{"compound": "rock-salt RbCl", "space_group": "Fm-3m, #225", "system": "+1.5% biaxial strain in the (001) plane", "method": "DFT (PBE)", "energy relative to the unstrained cell [meV/atom]": 1.729, "mean in-plane stress, positive in tension [GPa]": 0.469}
{"compound": "NbWO5", "space_group": "Amm2", "system": "-1.2% biaxial strain in the (001) plane", "method": "DFT (PBEsol)", "lattice constant a [Å]": 3.780, "lattice constant b [Å]": 3.761, "lattice constant c [Å]": 13.07, "density [g/cm³]": 6.375, "mean distance to the nearest neighbour [Å]": 1.903, "shortest distance from Nb to its first shell of neighbours [Å]": 1.890}
{"compound": "RbBaMnO3", "space_group": "Cmce, #64", "method": "PBE+U", "largest spin moment on one atom [μB]": 3.820}
{"compound": "MnFePtPd5", "space_group": "Pmmm, #47", "method": "DFT (PBEsol)", "density [g/cm³]": 12.28, "mean distance to the nearest neighbour [Å]": 2.699, "lattice constant a [Å]": 3.850, "lattice constant b [Å]": 5.424, "lattice constant c [Å]": 5.425, "mean distance from the Pd site to its 12 nearest neighbours [Å]": 2.716}
{"compound": "Ba2ZrPbO6", "space_group": "P4/mmm, #123", "system": "+0.5% biaxial strain in the (110) plane", "method": "DFT (PBE)", "calculated smallest direct gap [eV]": 1.588}
{"compound": "fluorite-type CoSi2", "system": "-1.5% biaxial strain in the (111) plane", "method": "DFT (PBEsol)", "calculated band gap [eV]": 0.0}
{"compound": "ZrVN2", "space_group": "P4/mmm", "method": "DFT (PBE)", "remark": "doubtful", "net moment [μB/atom]": 0.3}
{"compound": "In3Al2BN6", "space_group": "P31m", "method": "PET-OMat-S (machine-learned potential)", "lowest optical phonon at the zone centre (negative if imaginary) [cm⁻¹]": 139.7}
{"compound": "α-GeTe", "space_group": "R3m", "system": "+0.8% biaxial strain in the (11-20) plane", "observed": "unstrained GeTe (rhombohedral, R3m): highest zone-centre phonon 140 cm⁻¹ (A1 mode, Raman)", "method": "r2SCAN meta-GGA", "remark": "without LO-TO splitting", "top optical phonon [cm-1]": 159}
{"compound": "CoNi3Si8", "space_group": "Pmmm, #47", "system": "-2% biaxial strain in the (001) plane", "method": "DFT (PBE)", "density of states within about 0.4 eV of the Fermi level [states/eV per atom]": 0.203, "energy relative to the unstrained cell [meV/atom]": 9.482, "mean in-plane stress, positive in tension [GPa]": -5.742}
{"compound": "Al3Ga3As4P2", "space_group": "Cm, #8", "method": "PET-OMAD-S+D3(BJ) (machine-learned potential)", "volume [Å³/atom]": 21}
{"compound": "ordered Sn0.5Ge0.5Te", "space_group": "Cm, #8", "method": "PW91", "calculated band gap [eV]": 0.5}
{"compound": "Sr3ZrTi2O9", "space_group": "P-3m1, #164", "method": "DFT (PBEsol)", "calculated band gap [eV]": 2.2}
{"compound": "zinc-blende InSb", "space_group": "F-43m", "system": "+0.5% uniaxial strain along [111]", "method": "PET-MAD-S 1.6 (machine-learned potential)", "energy relative to the unstrained cell [meV/atom]": 0.240, "uniaxial stress, positive in tension [GPa]": 0.397}
{"compound": "VNF", "space_group": "Cmmm, #65", "method": "DFT (PBEsol)", "remark": "not the ground state", "volume [Å³/atom]": 10}
{"compound": "rutile GeO2", "system": "-2.4% uniaxial strain along [001]", "method": "rigid-ion Morse (force field)", "lowest optical phonon at the zone centre (negative if imaginary) [cm⁻¹]": 230.4}